Calculated properties

formula	system	method	remark	interlayer relaxation between cation layers 1 and 2 relative to the bulk (numbered from the surface with the higher vacuum level) [%]	interlayer relaxation between cation layers 2 and 3 relative to the bulk (numbered from the surface with the higher vacuum level) [%]	interlayer relaxation between cation layers 3 and 4 relative to the bulk (numbered from the surface with the higher vacuum level) [%]	interlayer relaxation between cation layers 4 and 5 relative to the bulk (numbered from the surface with the higher vacuum level) [%]	interlayer relaxation between cation layers 5 and 6 relative to the bulk (numbered from the surface with the higher vacuum level) [%]	interlayer relaxation between cation layers 6 and 7 relative to the bulk (numbered from the surface with the higher vacuum level) [%]
a free-standing (112) film of 8 cation layers cut from tetragonal (P42/nmc) HfO2	indexed on a 3.6 × 3.6 × 5.2 Å cell, with 1 H2O taken up on each face per 36 Å² cell	r2SCAN+rVV10	not checked against measurements; it may have no barrier to the lower form; sensitive to the arrangement of H; only metastable	-8.3	3.6	0.6	-0.3	0.7	3.8